Computed values

## 2H-aluminum nitride, S_N–Sc_Al complex, charge 0, spin 1/2, about Cs symmetry, nucleus: Al with 3 N at 1.85 to 1.87 Å and 1 S at 2.19 Å, 3.71 Å from the atom with the most spin, mean of 2 alike
PBEsol on HSE06 geometries results
²⁷Al CQ: 10.1 MHz
N↑ − N↓ in the atom's Voronoi cell: 0.011 electrons